formula & space group & case & functional & remark & net spin magnetic moment per cell [μB] & maximum local spin moment [μB] \\
\hline
cubic ordered KTa$_{0.5}$Nb$_{0.5}$O$_3$ & Fm$\bar{3}$m, cubic & neutral K vacancy (V$_\text{K}$), 40-atom cell & DFT-PBE & doubtful & 0.165 & 0.008 \\